Simulation summary

According to DD-r2SCAN, interstitial H in beta-Si3N4 in P63/m (net spin 1 μB at charge 0 and 0 μB at charge -1, in a metastable form at charge -1) (remark: one charge is never the lowest (negative U)) has a ΔQ (0/-1) of 2.90 amu^½ Å and a maximum ionic displacement between the 0 and -1 charge states of 0.74 angstrom. According to DFT-r2SCAN, Ge on Zr's site next to a vacancy of O in monoclinic ZrO2 in P21/c (charge +2, on the O site with 3 Zr at 2.05 to 2.16 Å) (remark: such values missed their lab check, which had only other elements) has a Zr 3d binding energy shift relative to defect-free bulk in the initial-state approximation (single atom 2.7 Å from the defect centre) of 0.59 eV, a Zr 3d binding energy shift relative to defect-free bulk in the initial-state approximation (single atom 2.8 Å from the defect centre) of 0.51 eV, an initial-state ΔEB(Zr 3d), defective minus perfect crystal, for a single atom 4.0 Å from the defect centre (lower signed value of 2 site types there) of 0.21 eV and an initial-state chemical shift of the zirconium 3d binding energy, referenced to the perfect lattice, for the atom with the higher value of 2 distinct kinds lying 4.0 Å from the centre of the defect of 0.64 eV. According to LC-ωPBE-D3(BJ)/SMD//B3LYP-D4 with no outer waters, the aqueous conversion of [Ti(C2O4)(OH)3(H2O)]⁻ (distorted octahedral, singlet, ligand bound by 2 carboxyl O) to [TiO(C2O4)(OH)(H2O)]⁻ (square pyramidal, singlet, ligand bound by 2 carboxyl O) (balanced by liquid water; ligand, in any protonation state: oxalate) (remark: not checked against measurements) has a standard free energy change ΔG° at 25 °C of 3.4 kJ/mol. At the HSE06 on r2SCAN geometries level, an O atom (bonded to 1 In and 2 Ga; 2.74 Å from the defect) (the higher in coupling of 2 such) at an O vacancy (charge 0; the missing O was bonded to 1 In and 2 Ga; nearest metals Ga at 1.5 Å, Ga at 1.6 Å, In at 2.3 Å, In at 3.5 Å and Ga at 3.6 Å) in amorphous InGaO_x (In/Ga = 1/1) (remark: such values missed their lab check; a learned potential made the glass; includes a lasting rearrangement of the glass) shows a ¹⁷O quadrupolar coupling constant C_Q of 6.05 MHz. According to HSE06 (relaxed in HSE06) + transition-state theory with r2SCAN prefactors, hydrogen interstitial (H_i) in a-InGaZnO4 quenched at a rate of 270 K/ps (model 6 (168 atoms/cell)) (remark: a learned potential made the glass; the activation energy is too high, to judge by measurements) has a log10 D_eff [cm²/s] (T = 300 °C, EF = CBM, trapping at q = -1) of -13.4. According to r2SCAN on r2SCAN+rVV10 geometries, a Mo atom (in F5Mo; bonded to 5 F, and to O of the surface) of reacted MoF6 (split into F5Mo (on O and Ti) and F (on Ti)) on bare TiO2 anatase (101) surface (surface concentration Γ = 0.86 nm⁻²) (remark: other products may be lower) has a Q_Bader of Mo (ground state) of 3.08 e. At the r2SCAN molecular dynamics level, a recoiling As atom in GaAs in F-43m (bonded to 4 Ga, 144-atom cell at 0 K, kicked along [0.17 -1 0.01], 48° from pointing at a bonded neighbour, on a line that passes 1.6 Å from the Ga atom 4.4 Å ahead) shows a peak displacement of the struck atom (6.91 eV recoil) of 1.58 angstrom, a peak displacement of the struck atom (9.95 eV recoil) of 2.45 angstrom, a peak displacement of the struck atom (11.9 eV recoil) of 2.95 angstrom, a peak displacement of the struck atom (14.3 eV recoil) of 3.63 angstrom, a peak displacement of the struck atom (15.7 eV recoil) of 5.41 angstrom and a peak displacement of the struck atom (17.2 eV recoil) of 5.52 angstrom. At the harmonic transition-state theory on RPBE//rev-vdW-DF2 level, the reaction RuO4* → RuO3* + O* on Al-terminated RuAl(100) precovered with 16.7 O per nm² (1.07 nm² of surface per periodic cell) (remark: the surface itself rearranges; the layer rearranges into a lower form than its reference; an adsorbed state may be short-lived; the layer has a lower arrangement that the search missed; may be too fast, as any rise to the separated fragments isn't counted; a reactant or product has no intact minimum) shows a log10 of the reverse rate constant in s⁻¹ at 300 °C, per site at unit coverages of -4.9. At the transition-state theory on HSE06-D3(BJ)//r2SCAN+rVV10 level, the reaction H* + H* → H2(g) (recombinative desorption) at two bonded surface atoms (Ga-H and N-H) on otherwise clean (10-10) surface of GaN subjected to +3.0% strain in the surface plane (cell cross-section 1.40 nm² parallel to the surface) (remark: r2SCAN+rVV10 missed its lab check on barriers) shows a log k (base 10, s⁻¹), 700 °C of 1.3, a log k (base 10, s⁻¹), 900 °C of 3.4 and a log k (base 10, s⁻¹), 1100 °C of 4.9. At the PBEsol + Boltzmann transport with a constant relaxation time level, V3B4 in Immm (r2SCAN structure, axes a < b < c) (remark: the same calculation in r2SCAN missed its lab check on Hall coefficients for a constant mean free path) shows an ordinary low-field Hall coefficient RH for B ∥ a at 295 K (negative for electrons) of -3.49 ×10⁻¹⁰ m³/C, an ordinary Hall coefficient for B ∥ b and ωcτ ≪ 1 at 295 K (RH < 0 for electrons) of -1.05 ×10⁻¹⁰ m³/C, a low-field ordinary Hall coefficient RH at 295 K for B ∥ c of -1.41 ×10⁻¹⁰ m³/C and an ordinary ⟨RH⟩ (295 K, B → 0, orientation average) of -1.98 ×10⁻¹⁰ m³/C. According to LAK ΔSCF on r2SCAN geometries, an O atom (neighbours Zn at 1.91 Å (which has 3 O), Zn at 2.00 Å (4 O), Zn at 2.01 Å (4 O), In at 2.14 Å (5 O); 3.08 Å from the defect) at an O vacancy (charge +2; the missing O was bonded to 2 In and 2 Zn; nearest metals In at 2.2 Å, Zn at 2.5 Å, Zn at 2.5 Å, In at 2.7 Å and In at 3.2 Å) in amorphous In-Zn oxide (In:Zn = 1:3) (remark: not checked against measurements; a learned potential made the glass; without the cell's charged background, about 0.2 eV higher per unit of positive charge) has an O 1s binding energy relative to the average for oxygen in the defect-free film of 0.50 eV. According to r2SCAN ΔSCF, a Ti atom (bonded to 6 N at 1.88 to 2.41 Å; bonded to the added N; 0.3 Å outside the electrode's outer plane against the amorphous HfO2) at interstitial N (2.1 Å into the amorphous HfO2 from the electrode's outer plane) in a stack of TiN(001)/a-HfO2/a-SiO2/TiN(001) with 1.7 nm⁻² of excess O (remark: atoms' shifts narrowly missed their lab check; one small model of the interface; includes a wider rearrangement of the stack) has a Ti 2p CLS vs. the same atom with the defect absent of 0.68 eV.